Formula	Symmetry	Case	Theory	Result
Cd3Zn2TeSe4	Imm2, No. 44	(010) surface plane	r2SCAN+rVV10	surface formation energy 0.45 J/m^2
CaGeTe2	P4/mmm, No. 123	without spin polarization	r2SCAN+rVV10	theoretical minimum vertical gap between the valence and conduction bands 0.74 eV
InGaN2	I-42d, No. 122	(110) surface plane	r2SCAN+rVV10	surface formation energy 1.94 J/m^2
TlNbO4	P2/c, No. 13	-	hybrid DFT (HSE06)	theoretical minimum vertical gap between the valence and conduction bands 3.68 eV